At the PBEsol level, GeSi7VW3 in P4mm shows a lowest optical phonon at the zone centre (negative if imaginary) of 88.92 cm⁻¹, a resistivity from phonons at 300 K (in the basal plane) of 18.38 μΩ cm, a resistivity from phonons at 300 K (along c) of 42.85 μΩ cm, an electron-phonon coupling constant λ of 0.167 and an electrons' mean free path at 300 K of 15.74 nm.

According to N12, nickel tin silicide (Ni10SnSi) in C2/m (remark: doubtful) has a volume of 11.1 Å³ per atom.